Computed values

Formula  Symmetry  System  Functional  Calculated electronic band gap [eV]
K3La3S3Se2Te  Cm  -  PBEsol+D3(BJ)  2.09
Mo2Nb3Ta2  R-3m  on the lattice of Nb3W2Mo2  WC  0.00